Computed values

- gaseous HfCp2Me2, name: bis(cyclopentadienyl)dimethylhafnium: binary-encounter-Bethe (BEB) theory on Hartree-Fock orbitals with an ωB97M-V threshold (remark: not checked against measurements; its ionization threshold is unsure; Hartree-Fock's electronic state may differ from DFT's) total electron-impact ionization cross section at 10 eV 0.562 Å², total electron-impact ionization cross section at 12 eV 2.51 Å², total electron-impact ionization cross section at 15 eV 5.55 Å², total electron-impact ionization cross section at 20 eV 12.3 Å², total electron-impact ionization cross section at 30 eV 22.1 Å², total electron-impact ionization cross section at 50 eV 30.0 Å²